HSE06-D3(BJ)//r²SCAN+rVV10 predicts that the etch step *Al + *OH + HF(g) + H2O(g) → *Al-F + H2O(g) + H2O(g) (HF turning OH into H2O, with H2O as the proton's relay) on hydroxylated α-Al2O3(1-102), with 4.1 terminal OH and 4.1 bridging OH per nm² (1.22 nm² cell) (remark: not checked against measurements; a higher saddle may lie on the way; the barrier may be largely the molecule's release from another site; the saddle covers only a later part of the step) has an E_a (from the adsorbed state) of 0.93 eV, a barrier height relative to the separated reactants of -1.72 eV and an overall activation barrier including desorption (largest uphill energy difference from any state to a later one) of 3.61 eV.
rev-vdW-DF2//r²SCAN+rVV10 predicts that the etch step (*Si)GeCl3 + Cl(g) → *Si• + GeCl4(g) (Cl• breaking the last Ge-Si back bond, from the Ge side; once the site has reacted with 2 Cl2) on Si0.5Ge0.5(100)(2×1) with one Cl per dimer atom (four-coordinate germanium site, initial bond distances 2.17, 2.17 and 2.17 Å to chlorine and 2.52 Å to silicon, 1.22 nm² cell) (remark: r2SCAN+rVV10 missed its lab check on barriers; includes the strain of a crowded layer; one random arrangement of the alloy; semilocal DFT tends to lower or remove radicals' barriers) has an E_a from the adsorbed state of 0.22 eV and a maximum energy climb along the path through desorption, from any state to a later one of 0.31 eV.
rev-vdW-DF2//r²SCAN+rVV10 gives the ligand transfer Cl* + Al(CH3)3 → CH3* + AlCl(CH3)2, which hands CH3 to the added Co atom (originally bonded to 4 Cl) on CoCl2(10-14) with one added CoCl2 unit (1.49 nm² cell) (remark: r2SCAN+rVV10 missed its lab check on barriers; a higher saddle may lie on the way; a lower path may exist; the products lie above the transition state; the saddle covers only part of the step) an E_a from the adsorbed state of 0.23 eV, a TS energy relative to separated reactants of -0.68 eV and a maximum energy climb along the path through desorption, from any state to a later one of 1.19 eV.
HSE06-D3(BJ)//r²SCAN+rVV10 predicts that the reaction O-Co(iPr-amd)* + H2O + H2O → O-Co(OH)* + HiPr-amd + H2O (co-reactant's ligand exchange; following O-H* + Co(iPr-amd)2 → O-Co(iPr-amd)* + HiPr-amd; the grafted Co is bonded to one O and one OH of the surface; iPr-amd = N,N'-diisopropylacetamidinato) on α-cristobalite SiO2(101) with 4.9 single silanols per nm² (1.63 nm² cell) (remark: r2SCAN+rVV10 missed its lab check on barriers; the reference surface isn't in its lowest form; the reference surface relaxed to a lower form) has an E_a from the adsorbed state of 0.32 eV, a transition state energy with respect to the isolated reactants of -0.95 eV, an E_b,rev referenced to the adsorbed products of 0.35 eV and an overall barrier height, largest energy difference between any state and a later, higher one, counting desorption of 2.35 eV.
RPBE//r²SCAN+rVV10 predicts that the reaction O-H* + BBr3 → O-BBr2* + HBr (first ligand exchange) on hydroxylated m-HfO2(-111) (2.3 terminal OH nm⁻², 2.3 bridging OH nm⁻²) (periodic cell with a 1.31 nm² cross section) (remark: r2SCAN+rVV10 missed its lab check on barriers; a higher saddle may lie on the way; a lower path may exist; the products lie above the transition state; the saddle covers only a later part of the step) has a forward activation energy E_a (from the initial state) of 0.41 eV and an E_TS relative to the separated reactants of -0.60 eV.
RPBE//r²SCAN+rVV10 gives the reaction N-H* + GeF4 → N-GeF3* + HF (first ligand exchange) on β-Si3N4(0001) surface with 6.0 NH2/nm² and 6.0 NH/nm² (periodic cell with a 1.50 nm² cross section) (remark: r2SCAN+rVV10 missed its lab check on barriers) an activation energy E_a measured from the adsorbed state of 0.85 eV, an E_TS relative to the separated reactants of 0.39 eV, a reverse activation barrier E_a,r with respect to the adsorbed products of 0.22 eV and a largest energy rise from any state to any later state along the reaction coordinate, including product desorption of 0.85 eV.
RPBE//r²SCAN+rVV10 predicts that the reaction AsH3(g) → AsH2* + H* (dissociative adsorption; AsH2 goes to the Al atom and H to the N atom) at two bonded surface atoms (bare Al and bare N) on clean AlN(11-20) (1.07 nm² cell) (remark: r2SCAN+rVV10 missed its lab check on barriers; a higher saddle may lie on the way) has an activation energy E_a measured from the adsorbed state of 0.93 eV, an E_TS relative to the separated reactants of 0.64 eV and an E_a,rev of 1.49 eV.
r²SCAN+rVV10 gives the reaction O-H* + Sn(NMe2)4 → O-Sn(NMe2)3* + HNMe2 (first ligand exchange) on hydroxylated m-ZrO2(-111) (4.5 bridging OH nm⁻²) (periodic cell with a 1.33 nm² cross section) (remark: this method missed its lab check on barriers) an activation energy E_a measured from the adsorbed state of 0.12 eV, an E_TS relative to the separated reactants of -2.17 eV and a reverse activation barrier E_a,r with respect to the adsorbed products of 0.17 eV.
rev-vdW-DF2//r²SCAN+rVV10 gives the etch step *Ni + *Br → NiBr(g) (the Ni is an adatom, and takes Br from the terrace) on Ni(111) with 1.2 Br per nm² on its terrace (0.83 nm² cell) (remark: not checked against measurements) an activation energy of 0.17 eV and a reverse barrier height referenced to the adsorbed products of 0.24 eV.
HSE06-D3(BJ)//r²SCAN+rVV10 gives the etch step (*Ge)2(*GeF)GeF + HF(g) → (*Ge)2GeF2 + *GeHF (HF breaking the Ge-Ge dimer bond) on Ge(100)-(2×1), with one F on each dimer atom (1.28 nm² cell) (remark: r2SCAN+rVV10 missed its lab check on barriers) an E_a (from the adsorbed state) of 1.40 eV.
HSE06-D3(BJ)//r²SCAN+rVV10 gives the etch step (*Si)2(*SiH)Si• + IF5(g) → (*Si)2(*SiH)SiF + IF4(g) (the dangling bond taking F from IF5) on (100) silicon with a 2×1 dimer reconstruction and every dimer atom singly H-terminated (periodic slab with a lateral area of 1.18 nm²) (remark: this method missed its lab check on barriers; semilocal DFT tends to lower or remove radicals' barriers) an E_a (from the adsorbed state) of 0.24 eV and a barrier height relative to the separated reactants of -0.15 eV.
HSE06-D3(BJ)//r²SCAN+rVV10 gives the ligand transfer F* + HCl → Cl* + HF, which hands Cl to a top Y atom (originally bonded to 8 F) on YF3(010) (1.66 nm² cell) (remark: r2SCAN+rVV10 missed its lab check on barriers; a lower path may exist) an E_a from the adsorbed state of 0.49 eV, a TS energy relative to separated reactants of 0.02 eV and a reverse barrier height referenced to the adsorbed products of 0.37 eV.
r²SCAN+rVV10 gives the ligand transfer O* + PCl3 → O-PCl2* + Cl*, which hands Cl to a top Y atom (originally bonded to 5 O) on bare bixbyite Y2O3(111) (1.94 nm² cell) (remark: not checked against measurements; a barrierless path may exist; a lower path may exist; the ligand ends on another atom) an E_a from the adsorbed state of 0.14 eV, a TS energy relative to separated reactants of -0.89 eV, a reverse reaction barrier of 2.81 eV and a max_(i<j) (E_j − E_i) along the reaction path of 0.14 eV.
HSE06-D3(BJ)//r²SCAN+rVV10 gives the reaction O-GaMe2* + O → O-GaOMe* + Me (ligand's substitution by a radical; following O-H* + GaMe3 → O-GaMe2* + CH4; the grafted Ga is bonded to one O and one OH of the surface) on hydroxyl-covered β-Ga2O3(010) surface bearing 5.8 terminal and 5.8 bridging OH groups nm⁻² (1.37 nm² slab cell) (remark: not checked against measurements; a lower path may exist) an E_a from the adsorbed state of 0.43 eV, a transition state energy with respect to the isolated reactants of 0.12 eV and an E_b,rev referenced to the adsorbed products of 1.75 eV.
ωB97M-V//r²SCAN+rVV10 predicts that the etch step SF4(g) → F (on 1 Ni) + SF3 (on 2 Ni and 1 O), with the surface's Ni-O parted (SF4 breaking its S-F bond) on adsorbate-free NiO(100) (lateral cell area of 1.38 nm²) (remark: not checked against measurements; no Hubbard U; the path starts from an adduct; the saddle covers only a later part of the step) has an E_a from the adsorbed state of 0.62 eV, a TS energy relative to separated reactants of -0.25 eV and a max_(i<j) (E_j − E_i) along the reaction path of 0.62 eV.
r²SCAN+rVV10 predicts that the etch step (*Si)3CH + Br(g) → (*Si)3C• + HBr(g) (Br• taking H) on monolayer-H-covered 4H-SiC(000-1), one H per top-layer C atom (lateral cell area of 0.98 nm²) (remark: this method missed its lab check on barriers; no saddle was found; on the hexagonally stacked one of this polytype's two terraces; semilocal DFT tends to lower or remove radicals' barriers; the gas has taken charge in one state, which semilocal DFT tends to put too low) has an E_a from the adsorbed state of 1.31 eV.